DFT results

| Crystal | Space group | Case | Functional | Remark | Calculated E$_g$ [eV] |
|---|---|---|---|---|---|
| YScC | P2/m | +0.8% uniaxial strain along [010] | HISS+SOC | - | 0.00 |
| Pb$_4$CdS$_3$Se$_2$ | R3m | - | r2SCAN | - | 0.83 |
| Ba3Ca | Fm-3m | - | r2SCAN | - | 0.00 |
| Hf$_2$N$_2$Se | Immm | - | DSH | - | 3.07 |
| AgTlSnCl$_3$F$_3$ | P1 | - | HSE06 | - | 4.19 |
| KNaO (potassium sodium oxide) | P4/nmm | - | DD-RSH-CAM | - | 5.39 |
| Si$_7$C | Amm2 | (010) plane strained biaxially by -2% | HSE06 | - | 0.00 |
| Cs$_2$Ag$_3$H$_5$ (cesium silver hydride) | C2/m | with the lattice vectors of Cs$_2$Na$_3$H$_5$ | DD-r2SCANH | - | 2.31 |
| Al$_6$As$_5$Sb | P3m1 | (0001) plane strained biaxially by -3% | vdW-DF3-opt2 | doubtful: the gap is so narrow that the bands may be crossed or inverted | 0.10 |
| CdSiBi$_2$ | I$\bar{4}$2d | -1% [100] uniaxial strain | HSE06 | - | 0.00 |
| intermetallic SrZnAg | P$\bar{6}$m2 | with the lattice vectors of SrAuAg | HSE06 | - | 0.00 |
| AlGa$_4$N$_4$P | Cm | - | HSE06 | - | 0.81 |